First-principles data

compound & case & method & remark & ¹⁷O C_Q [MHz] \\
\hline
amorphous InGaZnO$_{4}$ with a low mass density of 4.75 g cm⁻³ & O atom (bonded to 1 In, 1 Ga and 2 Zn; 3.05 Å from the defect) at an O vacancy (charge 0; the missing O was bonded to 1 In and 2 Ga; nearest metals In at 1.6 Å, Ga at 1.6 Å, Ga at 2.5 Å, Ga at 3.3 Å and Ga at 3.6 Å) & HSE06 on r2SCAN geometries & such values missed their lab check; a learned potential made the glass; includes a lasting rearrangement of the glass & 2.78 \\